Calculated properties

With revPBE, we obtain for KV₄O₁₀ (space group Cmcm) (remark: it relaxed far from the starting structure; the same as without the splitting, since it is a metal in revPBE) a frequency of the highest optical mode at Γ with LO–TO splitting of 1037 cm-1.

Calculations on spinel ZnFe2O4 (space group Fd-3m) with PBE+D3 yield a frequency of the highest optical mode at Γ with LO–TO splitting of 603 cm-1.

With BEEF-vdW, we obtain for Ta₄AlC₃ (space group P6₃/mmc) (remark: the same as without the splitting, since it is a metal in BEEF-vdW) a frequency of the highest optical mode at Γ with LO–TO splitting of 703 cm-1.

With RPBE, we obtain for CABB (space group Fm3̄m) a frequency of the highest optical mode at Γ with LO–TO splitting of 147 cm-1.

With r²SCAN, we obtain for yttrium orthovanadate (space group I4₁/amd) a frequency of the highest optical mode at Γ with LO–TO splitting of 969 cm-1.

In the lab, Sn (Fd-3m) shows a zone-centre LO phonon of 6 THz, or 200 cm⁻¹ (α, 90 K, inelastic neutron scattering). With r2SCAN+D4, we obtain for alpha-tin (remark: the same as without the splitting, since it has no polar mode) a frequency of the highest optical mode at Γ with LO–TO splitting of 191 cm-1.

In the lab, YbTe (Fm-3m) shows a zone-centre LO phonon of 145 cm⁻¹ (IR). Calculations on B1 ytterbium monotelluride with LDA (remark: the same as without the splitting, since it is a metal in LDA) yield a frequency of the highest optical mode at Γ with LO–TO splitting of 133 cm-1.

In the lab, ZnS (F-43m) shows a zone-centre LO phonon of 350 cm⁻¹ (sphalerite, 298 K, natural grains in sulfide ore, Raman). With revPBE+D3, we obtain for zinc-blende ZnS (space group F-43m) a frequency of the highest optical mode at Γ with LO–TO splitting of 348 cm-1 and a Γ-point LO phonon wavenumber of 348 cm-1.

With r2SCAN+D3, we obtain for inverse spinel magnesium ferrite (space group Imma) (remark: D3 may have made this false; with HSE06's ε∞) a frequency of the highest optical mode at Γ with LO–TO splitting of 751 cm-1.

Calculations on portlandite hydrated lime with r2SCANh yield a frequency of the highest optical mode at Γ with LO–TO splitting of 3866 cm-1.

With PBE, we obtain for perovskite potassium magnesium trifluoride a frequency of the highest optical mode at Γ with LO–TO splitting of 519 cm-1.

Calculations on bismuth telluride iodide (space group P3m1) with PBEsol, harmonic, on the crystal relaxed again in that yield a frequency of the highest optical mode at Γ with LO–TO splitting of 152 cm-1.

In the lab, NiO (Fm-3m) shows a zone-centre LO phonon of 580 cm⁻¹. With r2SCAN+D3, we obtain for bunsenite (nickel monoxide) (remark: D3 may have made this false; with HSE06's ε∞) a frequency of the highest optical mode at Γ with LO–TO splitting of 602 cm-1 and a Γ-point LO phonon wavenumber of 602 cm-1.

With r2SCAN0, we obtain for lithium metagermanate (space group Cmc2₁) a frequency of the highest optical mode at Γ with LO–TO splitting of 941 cm-1.

With r²SCAN, we obtain for chalcopyrite-type zinc tin phosphide a frequency of the highest optical mode at Γ with LO–TO splitting of 360 cm-1.

As measured, RbI (Fm-3m) has a zone-centre LO phonon of 103 cm⁻¹ (infrared reflectivity oscillator fit). With PBE, we obtain for rock-salt rubidium iodide a frequency of the highest optical mode at Γ with LO–TO splitting of 94.2 cm-1 and a Γ-point LO phonon wavenumber of 94.2 cm-1.

Measurements on CdF2 (Fm-3m) find a zone-centre LO phonon of 384 cm⁻¹ (fluorite, single crystal, 295 K). With HSE06+D3, we obtain for fluorite cadmium(II) fluoride (space group Fm3̄m) a frequency of the highest optical mode at Γ with LO–TO splitting of 393 cm-1 and a Γ-point LO phonon wavenumber of 393 cm-1.

Experiment gives SiC (F-43m) a zone-centre LO phonon of 973.6 cm⁻¹ (3C, 6 K, Raman scattering). With r2SCAN+rVV10, we obtain for zinc-blende silicon carbide a frequency of the highest optical mode at Γ with LO–TO splitting of 982 cm-1 and a Γ-point LO phonon wavenumber of 982 cm-1.

Calculations on vanadium aluminum carbide MAX phase with r2SCAN-L (remark: the same as without the splitting, since it is a metal in r²SCAN-L) yield a frequency of the highest optical mode at Γ with LO–TO splitting of 688 cm-1.

Calculations on rock-salt lanthanum monosulfide with optB88-vdW (remark: the same as without the splitting, since it is a metal in optB88-vdW) yield a frequency of the highest optical mode at Γ with LO–TO splitting of 259 cm-1.